Within r2SCAN+U, Mn2TiO4 in P-3m1 is found to have a stabilisation energy of spiral magnetic order with respect to the lowest-energy collinear order of 2.4 meV per magnetic atom, a spin-spiral twist rate q of 386 ° per nm, a spin-spiral wavelength λ of 9 Å and a departure from collinearity between the closest mutually rotated neighbouring moments in the spiral of 60 degrees.